Computed values

When germanium-site cadmium in argutite (GeO2) (charge -1, spin 1/2, about D2h symmetry, nucleus: Ge with 6 O at 1.85 to 1.91 Å, 3.45 Å from the atom with the most spin, mean of 4 alike) is calculated with PBEsol on HSE06 geometries, the germanium-73 quadrupole coupling constant (QCC) is 10.7 MHz and the ∫(ρ↑ − ρ↓) dV over the atom's Voronoi cell is 0.000 electrons.